First-principles data

Formula	Space group	System	Method	Remark	Result
rhombohedral hafnium zirconium molybdenum nitride (Hf3ZrMo2N6)	R3	-	DFT-PBEsol	-	ΔH_f -1.17 eV/atom
orthorhombic Nb6AsP5	Imm2	-	PET-OMAD-S (machine-learned potential)	without LO-TO splitting	highest-frequency Γ mode without LO–TO splitting 391 cm-1
LiGaSe2	R3m	(11-20) surface, 16.2 Å film	DFT-PBEsol	doubtful: it includes the strain energy of another functional's geometry	surface energy σ 0.23 J/m²
hexagonal Cd2SSe	P6_3mc	(10-10)-oriented surface, 3.7 Å thick	DFT-PBEsol	-	surface energy σ 0.30 J/m²
rock-salt aluminium arsenide	Fm-3m	-	DFT-PBEsol	-	density of electronic states g(E) within roughly 0.4 eV on either side of the Fermi level 0.363 states/eV per atom
trigonal calcium magnesium antimonide (CaMg2Sb2)	P-3m1	(0001)-oriented surface, 22.4 Å thick	HSE06@PBE	-	electron affinity χ 2.43 eV
RuO2	P42/mnm	F substituting for O, 1 in 16	r2SCAN+rVV10	doubtful: the average over energy may be far from the value at the Fermi level itself, and can even change the other way	density of electronic states g(E) within roughly 0.4 eV on either side of the Fermi level 0.556 states/eV per atom
cubic metallic silver	Fm-3m	(311)-oriented surface, 12.5 Å thick	DFT-PBE	-	density of electronic states g(E) within roughly 0.2 eV on either side of the Fermi level 0.263 states/eV per atom